Computed values

Compound	Symmetry	Theory	Result
orthorhombic Cu2Se2TeTi	No. 44	SCAN+rVV10	mean electron mass 1.14 m_e
cubic AlHf7N2	No. 225	PET-MAD-S 1.6 (machine-learned potential)	volume 17.5 Å³/atom
trigonal AuCuNi2Sn4	No. 164	MACE-MPA-0 (machine-learned potential)	elastic constant C44 42.39 GPa; Poisson's ratio (Hill average) 0.321; longitudinal speed of sound in a polycrystal 3.798 km/s; transverse speed of sound in a polycrystal 1.949 km/s; elastic Debye temperature 242.0 K
URh2Si2	Fmmm	LDA	calculated band gap 0.00 eV